Formula; Symmetry; Case; Theory; Remark; Result
hexagonal Sb2Si3S9; P6_3/m, no. 176; (0001) plane strained biaxially by -2%; rev-vdW-DF2; -; "harmonic average of the effective mass of holes over crystal directions 2.483 mₑ; energy relative to the unstrained structure 3.599 meV per atom; mean in-plane stress σ∥ (positive = tensile) -1.110 GPa"
double perovskite strontium aluminum niobate; -; (111) plane strained biaxially by +1.5%; HSE06; doubtful: the result may have an error that comes from the set-up or the analysis; harmonic average of the effective mass of holes over crystal directions 1.208 mₑ